crystal; case; method; remark; result
intermediate of the gas-phase ligand exchange Mo(CH2CHCH2)Cp(CO)2 + AlI3 → MoCpI(CO)2 + Al(CH2CHCH2)I2; spin multiplicity 1, containing both the breaking and the forming bonds; ωB97X-D3(BJ); -; "r_Al–C (bond formed during the reaction) 1.99 Å; Al-C MBO (bond formed on reaction) 0.97"
an intermediate of the gas-phase ligand exchange PtH2(MeCp)(CH3) + AlH3 → PtH3(MeCp) + AlH2(CH3); singlet, with both the old and the new bonds; ωB97X-D3(BJ); -; "r_Al–C (bond formed during the reaction) 2.09 Å; Al-C MBO (bond formed on reaction) 0.71"
transition state of the gas-phase ligand exchange Rh(EtCp)(CO)2 + AlCl3 → RhCl(CO)2 + Al(EtCp)Cl2; step 1 of the 2-step singlet mechanism; ωB97X-D3(BJ); -; "r_Al–C (bond formed during the reaction) 2.08 Å; Al-C MBO (bond formed on reaction) 0.69"
intermediate of the gas-phase ligand exchange Ru(dmpd)2 + AlCl3 → Ru(dmpd)Cl + Al(dmpd)Cl2; "singlet, with both the old and the new bonds; dmpd: 2,4-dimethylpentadienyl"; ωB97X-D3(BJ); -; "r_Al–C (bond formed during the reaction) 1.99 Å; Al-C MBO (bond formed on reaction) 0.93"
transition state of the gas-phase ligand exchange Ni(CH2CHCH2)Cp + Al(C2H5)3 → Ni(C2H5)Cp + Al(CH2CHCH2)(C2H5)2; step 2 of the 2-step singlet mechanism; ωB97X-D3(BJ); spin-contaminated; "r_Al–C (bond formed during the reaction) 2.01 Å; Al-C MBO (bond formed on reaction) 1.07"
the transition state of the gas-phase ligand exchange Pt(CH3)3Cp + Al(CH3)3 → Pt(CH3)4 + Al(CH3)2Cp; singlet path; ωB97X-D3(BJ); -; "Al···C separation in the nascent bond 2.41 Å; BO_Mayer(Al–C) of the forming bond 0.31"
the transition state of the gas-phase protolysis Al(CH3CH(CH3)O)(CH3)2 + PH3 → Al(CH3CH(CH3)O)(CH3)(PH2) + CH4; singlet path; ωB97X-D3(BJ); -; "breaking aluminum–carbon bond distance 2.08 Å; Al–C Mayer BO (bond being broken) 0.70; breaking hydrogen–phosphorus bond distance 1.77 Å; H–P Mayer BO (bond being broken) 0.45; Al···P separation in the nascent bond 2.50 Å; BO_Mayer(Al–P) of the forming bond 0.54"